First-principles data

Σ3 (112)[1-10] symmetric tilt grain boundary of CsCl-structured NiAl with substitutional W on Al sites, number of solute atoms per unit GB area = 4.98 nm⁻²
functional: PBEsol + Landauer transport
remark: the same calculation in r2SCAN missed its lab check on pure metals' clean boundaries; the solute changed the boundary's structure; may not be converged
impurity-induced excess boundary resistance (resistance × area): 1.16 fΩ m²
areal resistance: 1.44 fΩ m²
electron reflection coefficient R (mean): 60.2 %
ballistic Landauer conductance per unit area: 0.4176 ×10¹⁵ S/m²

CHCHC(O)CHC* + O* -> CCHC(O)CHC* + OH* on Ru (0001)
functional: RPBE//rev-vdW-DF2
reaction barrier referenced to the separately adsorbed reactants: 1.48 eV

clean (101) facet of anatase-phase TiO2, ordered monolayer of the carboxylic acid C19H38O2 (R-COOH → RCOO* + H*, R = octadecyl, H* on a surface anion), coverage 2.58 molecules nm⁻², 1 per surface cell
functional: rev-vdW-DF2
remark: not checked against measurements
energy change per molecule on reaction of the gas with the uncoated surface (negative if energy is released): -2.68 eV
energy change per unit area on reaction of the gas with the uncoated surface (negative if energy is released): -6.9 eV/nm²

initially clean Al(111) after adsorption of 7.3 H atoms per nm², simulation cell with a 0.83 nm² cross-section parallel to the surface
functional: r2SCAN+rVV10
remark: a rebuilt layer, which a real surface needn't reach
mean Bader charge of lifted surface Al bonded to 4 H from the added atoms, before modification: 0.01 e
final mean Bader charge on lifted surface Al with 4 bonds to added H: 2.29 e
bond length d_avg before modification (unbroken backbonds to Al neighbors, lifted surface Al coordinated to 4 added H): 2.820 Å
mean interatomic distance r(Al–Al) in the intact back bonds once the surface is modified, for a lifted surface Al with 4 added H attached: 3.021 Å

substitutional iridium on an niobium site in a-NbN, site-averaged
functional: r²SCAN
remark: not checked against measurements; a learned potential made the glass
formation energy of the substitutional atom, bulk Ir and Nb references: 2.55 eV

gaseous CHBrI2, name: bromodiiodomethane
functional: ωB97M-V//ωB97X-D3(BJ)
vertical IP: 9.36 eV

non-crystalline In-Zn oxide of metal composition In:Zn = 1:3, O atom (bonded to 2 In and 2 Zn; 3.05 Å from the defect) at an O vacancy holding two H (charge +2; as one H on metal and a hydroxyl; the missing O was bonded to 1 In and 3 Zn; nearest metals Zn at 2.0 Å, Zn at 2.3 Å, Zn at 2.4 Å, In at 2.4 Å and Zn at 3.2 Å)
functional: r²SCAN
remark: such values missed their lab check; a learned potential made the glass
C_Q(¹⁷O): 1.46 MHz
ηQ: 0.74

Cu adatom on free-standing 1L 1H-MoSe2 with one top-face Se atom exchanged for O
functional: HSE06+rVV10 on r2SCAN+rVV10 geometries
remark: not checked against measurements; the path crosses beside the opening
activation energy for passing through the sheet from above, starting from the landing site: 1.78 eV
penetration barrier from below, relative to the landing site: 1.80 eV

fragmentation of gaseous Si(NCO)2 into Si(NCO) and NCO⁻ upon electron capture
functional: PBE0-D3(BJ)//ωB97X-D3(BJ)
remark: not checked against measurements
0 K thermochemical threshold energy: 1.25 eV

amorphous Si3N4 with 4.3 NH2 and 4.3 NH per 100 Å² of surface, reaction Ru(dmbd)(CO)3 → Ru(dmbd)(CO)2* + CO (Ru(dmbd)(CO)3 = tricarbonyl(2,3-dimethylbutadiene)ruthenium), 1.16 nm² supercell, gas pressure 10 Pa
functional: transition-state theory on ωB97M-V//r2SCAN+rVV10
remark: r2SCAN+rVV10 missed its lab check on sticking probabilities; its edge-sharing tetrahedra may be unusually reactive; one patch of a glass that a learned potential made; the slab has a lower form
activation energy for reaction out of the adsorbed state from the Arrhenius equation at 250 °C: 2.05 eV
log10 of the surface reaction rate constant relative to the adsorbed state, k in s⁻¹, T = 250 °C: -6.1
log10 of the rate constant of the reverse reaction in s⁻¹ at 250 °C: -0.9
log10 of the reaction probability at 250 °C: -17.0

Ti_W–V_S complex in free-standing monolayer 2H-WS2
functional: r2SCAN+rVV10
remark: such values missed their lab check
(0/-) thermodynamic transition level above the valence band edge: 0.73 eV
(0/-) thermodynamic transition level below the conduction band edge: 1.24 eV
(0/-1) charge transition level relative to the vacuum level: -5.22 eV
(-/2-) thermodynamic transition level above the valence band edge: 1.79 eV
(-/2-) thermodynamic transition level below the conduction band edge: 0.18 eV
(-1/-2) charge transition level relative to the vacuum level: -4.16 eV

amorphous InGaZnO4 with a low mass density of 5.24 g cm⁻³, Ga atom (bonded to 4 O; 3.78 Å from the defect) at interstitial H (charge -1; as H on metal; nearest metals In at 1.9 Å, In at 2.1 Å, Ga at 3.1 Å, Zn at 3.3 Å and Zn at 3.5 Å)
functional: r²SCAN
remark: not checked against measurements; a learned potential made the glass; usually not the lowest form at this charge; without the cell's charged background, about 0.2 eV higher per unit of positive charge; with the core hole its sign may differ
ΔEB(Ga 1s, initial state) with respect to the pristine-film Ga average: -0.33 eV
ΔEB(Ga 1s, initial state) with respect to the same site in the defect-free cell: -0.12 eV

Ti_i in amorphous Cu50Ta50, relaxed from the largest voids, site-averaged
functional: r²SCAN
remark: a learned potential made the glass
QTAIM charge of Ti at the saddle point of the hop with the smallest migration barrier: 1.01 e
Bader volume of Ti at the saddle point of the lowest-barrier hop: 11.1 Å³
local moment on the Ti atom at the top of the lowest migration barrier: 0.0 μ_B
NN distance of Ti (saddle point, lowest-barrier hop): 2.41 Å

amorphous WO3 with 4.1 × 10¹⁴ OH/cm² (model of W native oxide), reaction butanal → C4H7O* + H* (as an enolate), 1.46 nm² supercell, gas pressure 10 Pa
functional: transition-state theory on rev-vdW-DF2//r2SCAN+rVV10
remark: this method missed its lab check on sticking probabilities; a lower path may exist; one patch of a glass that a learned potential made; the product can fall back, so it assumes a further step that takes 1 s; with estimated vibrations
log10(net TOF / s⁻¹) at 150 °C, without competing reactions: -14.2
log10(net TOF / s⁻¹) at 250 °C, without competing reactions: -14.3
log10(net TOF / s⁻¹) at 350 °C, without competing reactions: -14.4
log10(net TOF / s⁻¹) at 450 °C, without competing reactions: -14.4

insertion channel of the gas-phase SiH2 + SiH(CH3)3 reaction leading to CH3Si(CH3)2SiH3
functional: transition-state theory with Eckart tunneling on PBE0-D3(BJ)//ωB97X-D3(BJ)
remark: the same calculation in ωB97M-V missed its lab check on rates; in ωB97M-V at 300 °C it's limited by collisions, so only an upper bound; a lower saddle may exist; overstated, as the saddle lies below the reactants; may be far slower at low pressure
log₁₀ of the second-order rate constant (cm³ molecule⁻¹ s⁻¹) in the infinite-pressure limit at 100 °C: -9.3
log₁₀ of the second-order rate constant (cm³ molecule⁻¹ s⁻¹) in the infinite-pressure limit at 200 °C: -9.3
log₁₀ of the second-order rate constant (cm³ molecule⁻¹ s⁻¹) in the infinite-pressure limit at 300 °C: -9.2
log₁₀ of the second-order rate constant (cm³ molecule⁻¹ s⁻¹) in the infinite-pressure limit at 400 °C: -9.2

an adlayer of CO on Al-terminated θ-CuAl2(001), 1.46 nm² cell
functional: RPBE//rev-vdW-DF2
remark: not checked against measurements; the surface itself rearranges; lies above a mixture of thinner and denser layers in rev-vdW-DF2
adsorption energy per adsorbate averaged over the adlayer, 2.7 per square nanometre, negative if bound: -0.21 eV
adsorption energy per adsorbate averaged over the adlayer, 9.6 per square nanometre, negative if bound: -0.10 eV
adsorption energy per adsorbate averaged over the adlayer, 16.4 per square nanometre, negative if bound: 0.15 eV

SiOCN (amorphous, 11 at% H, model formula Si40O40N18C10H14), reaction Si-O + H2O → Si-OH + H-O of one molecule with one Si-O bond, lowest of all such bonds tested
functional: r2SCAN on r2SCAN+rVV10 geometries
remark: the same calculation in r2SCAN+rVV10 missed its lab check on reaction energies; the glass is a bond-switching model
net reaction energy E_rxn (reference: molecule in vacuum and empty glass matrix, negative values favorable): -0.97 eV

alpha-quartz SiO2 [P3221], Al on Si's site, charge +1, spin 1, about C2 symmetry, nucleus: O with 1 Si at 1.60 Å and 1 Al at 1.67 Å, 2.79 Å from the atom with the most spin, mean of 2 alike
functional: r2SCAN on HSE06 geometries
remark: HSE06, which gave the structure, may spread the hole too far; in a test radical the isotropic part was over 25% off the all-electron value
¹⁷O Fermi contact term: -8.64 MHz
A_dip(¹⁷O) (A∥ = A_iso + 2A_dip): -6.93 MHz

S-decorated asymmetric Σ75 (3 -4 0)/(2 -11 10) grain boundary (52.2°) in bcc Mo, lowest-energy configuration found, 1.34 solute atoms/nm²
functional: LAK + Landauer transport
remark: the same calculation in r2SCAN missed its lab check on pure metals' clean boundaries
impurity-induced excess boundary resistance (resistance × area): 0.069 fΩ m²
areal resistance: 1.07 fΩ m²
average electron reflection coefficient, incident from the (3 -4 0) grain: 55.2 %
average electron reflection coefficient, incident from the (2 -11 10) grain: 54.5 %
ballistic Landauer conductance per unit area: 0.5133 ×10¹⁵ S/m²

amorphous InGaZnO_x (In/Ga/Zn molar ratio 1/3/6), Zn atom (with a share of the trapped electrons; neighbours O at 1.99, 2.00 and 2.00 Å; nearest metal In at 2.59 Å; 4.65 Å from the defect) at interstitial H (charge -1; as a hydroxyl; nearest metals Zn at 2.4 Å, Zn at 2.7 Å, In at 2.7 Å, In at 2.7 Å and In at 2.8 Å)
functional: r²SCAN
remark: such values missed their lab check; a learned potential made the glass; metals trap two of the electrons, and in HSE06 such forms are almost never as stable as charge +1; includes a lasting rearrangement of the glass
⁶⁷Zn quadrupolar coupling constant C_Q: 19.5 MHz
ηQ: 0.47

gas-phase dissociative ionization e⁻ + BH2(NMe2) → BH2 + NMe2⁺ + 2 e⁻
functional: B2GP-PLYP-D3(BJ)//ωB97X-D3(BJ)
remark: not checked against measurements; a ground state's spin is unsure; the ion is taken intact, though it has a lower isomer
0 K thermochemical threshold energy: 14.41 eV

the reaction CH* + O* → OH* + C* on Ni(111)
functional: rev-vdW-DF2
remark: not checked against measurements
energy of reaction with all species adsorbed separately: 0.65 eV

the gas-phase dissociative ionization e⁻ + Mg(iPr-amd) → Mg⁺ + iPr-amd + 2 e⁻, iPr-amd: N,N'-diisopropylacetamidinato
functional: PBE0-D3(BJ)//ωB97X-D3(BJ)
remark: not checked against measurements
0 K thermochemical threshold energy: 10.10 eV

a 5-atom Ni cluster on monolayer WSe2, unreacted with the surface
functional: rev-vdW-DF2
remark: the same calculation in r2SCAN+rVV10 missed its lab check; rests on an intact structure that is metastable against reacting with the surface; the flat form isn't level
energy of the heaped or upright form less the flat-lying form: -0.82 eV

amorphous InGaZnO_x (In/Ga/Zn molar ratio 3/1/2), O atom (neighbours Zn at 1.92 Å (which has 4 O), Zn at 1.92 Å (4 O), In at 2.13 Å (6 O); 2.59 Å from the defect) with the most spin in its sphere at interstitial H (charge 0; as H on metal; nearest metals Zn at 1.7 Å, Zn at 1.8 Å, Zn at 3.0 Å, In at 3.6 Å and In at 3.7 Å)
functional: LAK on r2SCAN geometries
remark: a learned potential made the glass; the structure isn't a minimum in HSE06; this form is never the stable one in HSE06
A_iso(¹⁷O): -39.0 MHz
smallest-magnitude principal value of the ¹⁷O hyperfine tensor: -8.0 MHz
¹⁷O hyperfine coupling Ayy (intermediate-magnitude principal value): -8.0 MHz
principal ¹⁷O HFCC (largest in magnitude): -101 MHz

IrHF5 adsorbate on the Al/Ir-terminated IrAl(110) facet
functional: RPBE//rev-vdW-DF2
remark: the same calculation in rev-vdW-DF2 missed its lab check; some starts fell apart, so it may be short-lived
ΔEf (vs. Ir(s), HF(g), H2(g)): 1.93 eV

gas-phase ion-pair formation e⁻ + WOF4(NHMe2) → WF4(NHMe2)⁺ + O⁻ + e⁻
functional: r2SCAN-D4//ωB97X-D3(BJ)
remark: not checked against measurements
0 K thermochemical threshold energy: 13.06 eV

in-layer Co interstitial defect in free-standing ML 1T-PtSe2
functional: r2SCAN+rVV10 + SOC
remark: such values missed their lab check
(0/-) thermodynamic transition level above the valence band edge: 1.03 eV
(0/-) thermodynamic transition level below the conduction band edge: 0.37 eV
(0/-1) charge transition level relative to the vacuum level: -4.72 eV

neutral Ne atom interacting with a neutral Cl atom in vacuum, lowest electronic state found, relative to the separated-atom limit
functional: scalar-relativistic LDA
remark: not checked against measurements
interatomic potential at 0.4 Å: 812.7 eV
interatomic potential at 0.45 Å: 618.1 eV
interatomic potential at 0.5 Å: 475.1 eV
interatomic potential at 0.6 Å: 268.1 eV
interatomic potential at 0.7 Å: 152.5 eV
interatomic potential at 0.8 Å: 89.94 eV

OH-functionalized 4H-SiC(0001) with one group on each top-layer Si atom, reaction O-H* + SiMe3(NMe2) → O-SiMe3* + HNMe2 (SiMe3(NMe2) = (dimethylamino)trimethylsilane), cell footprint 0.98 nm²
functional: rev-vdW-DF2//r2SCAN+rVV10
remark: r2SCAN+rVV10 missed its lab check on barriers; a higher saddle may lie on the way; on the hexagonally stacked one of this polytype's two terraces
energy barrier with respect to the adsorbed state: 1.62 eV
apparent activation energy relative to the separated reactants: 1.07 eV

reaction Ti(CH3CH(CH3)O)4* + H* → Ti(CH3CH(CH3)O)3* + CH3CH(CH3)OH* on Al-terminated Al3Ti(110)
functional: harmonic transition-state theory on r2SCAN+rVV10//rev-vdW-DF2
remark: the same calculation in rev-vdW-DF2 missed its lab check on barriers; the saddle is only one stage's, and another may be higher; DFT didn't follow the whole path
log10 k_fwd (s⁻¹ per site, unit coverages) at 200 °C: -7.1
log10 k_fwd (s⁻¹ per site, unit coverages) at 300 °C: -3.4
log10 k_fwd (s⁻¹ per site, unit coverages) at 400 °C: -0.8
lg(k_rev/s⁻¹) at 300 °C, site-normalised, unit coverages: 3.5

SiH3⁺ + SiF2 + 2e⁻ fragmentation channel of gas-phase Si(SiH3)F2 under electron impact
functional: B2GP-PLYP-D3(BJ)//ωB97X-D3(BJ)
remark: not checked against measurements
0 K thermochemical threshold energy: 9.25 eV